| Crystal | Case | Theory | Remark | Result |
|---|---|---|---|---|
| InN (000-1) surface, 2×2, In adatoms, otherwise adsorbate-free | reaction GaH(g) → GaH* (adsorption of a growth species), slab model with a 1.30 nm² lateral cell | RPBE//r2SCAN+rVV10 | not checked against measurements; a bond of the slab itself opens | E_ad (< 0 for a bound adsorbate) -3.25 eV |
| atomic B on the Si-terminated C49-TiSi2(021) surface | axes a < c < b, 1.2 B atoms/nm², most stable site | RPBE on rescaled rev-vdW-DF2 geometries | the same calculation in rev-vdW-DF2 missed its lab check on pure metals; the real surface would probably be partly covered by its own adatoms | reaction energy ΔE of BH3(g) → B(ads) + 3/2 H2(g) (ΔE < 0 exothermic) -0.54 eV |
| clean GaP(110) surface | reaction As2(g) → As2* (adsorption of a growth species), simulation box cross-sectional area: 1.25 nm2 | RPBE//r2SCAN+rVV10 | not checked against measurements | adsorption energy, E_ads < 0 for a bound state -0.54 eV |
| one O2 molecule on free-standing monolayer 1H-MoS2 with a vacancy of one Mo and three of its S neighbours (cut from the upper face) | - | rev-vdW-DF2 on r2SCAN+rVV10 geometries | r2SCAN+rVV10 missed its lab check on the few such cases measured; the defect has reconstructed, with an atom moved to another site; the molecule can also react with the sheet | E_ads,phys (upper side, < 0 if bound) -0.153 eV |
| atomic S on the Ni-terminated δ-Ni2Si(100) surface | axes b < a < c, 1.9 S atoms/nm², most stable site | r2SCAN+rVV10 on rescaled rev-vdW-DF2 geometries | the same calculation in rev-vdW-DF2 missed its lab check on pure metals; the clean slab may be magnetic | adsorption energy E_ad of sulfur with μ_S = E(H2S) − E(H2) (gas-phase molecules, E_ad < 0 exothermic) -1.60 eV |